According to DFT-r2SCAN, Zr2Ru3Sb2 (01-15) (space group R3m, #160) (terminated by Sb over Ru) has an E_vac − EF of 4.17 eV.

At the DFT-r2SCAN level, quaternary Heusler CrFeCoGa (100) (space group F-43m, #216) (terminated by half a layer of FeCo over CrGa) shows an E_vac − EF of 4.11 eV.

At the DFT-r2SCAN level, MgAl2Si2 (10-11) (space group P-3m1, #164) (terminated by Al over Si) shows an E_vac − EF of 3.86 eV.

At the DFT-r2SCAN level, SrPdGa3 (101) (space group Cmcm, #63) (terminated by Ga over SrPdGa) shows an E_vac − EF of 3.79 eV.

At the r2SCAN+rVV10 level, Ag2CuSnSe4 (101) (space group I-4, #82) (terminated by Se over Ag, Se and Sn) shows an E_vac − EF of 5.88 eV.

According to DFT-r2SCAN, LaAg2Si2 (112) (space group I4/mmm, #139) (terminated by Si over LaAg2) has an E_vac − EF of 4.02 eV.

As measured, Hf (Im-3m) has a work function of 3.53 eV (above the allotropic transition point). According to DFT-r2SCAN, Hf (10-10) (space group P6_3/mmc, #194) (terminated by Hf over 2 Hf) has an E_vac − EF of 4.06 eV.

According to DFT-r2SCAN, the (010) surface of Ti4C3O (space group Cmmm) (ending in Ti2C2 over Ti2CO) has an E_vac − EF of 3.88 eV.

According to DFT-r2SCAN, Fe3Ga2 (10-11) (space group R-3m, #166) (terminated by Ga over Fe) has an E_vac − EF of 4.30 eV.

According to DFT-r2SCAN, CuIr2O6 (101) (space group P4_2/mnm, #136) (terminated by Cu over O) has an E_vac − EF of 5.70 eV.

According to DFT-r2SCAN, Ni9AlB8 (111) (space group Cmcm, #63) (terminated by B over 3 B) has an E_vac − EF of 5.27 eV.

At the DFT-r2SCAN level, YWN2 (001) (space group Pnma, #62) (terminated by N over W) shows an E_vac − EF of 4.27 eV.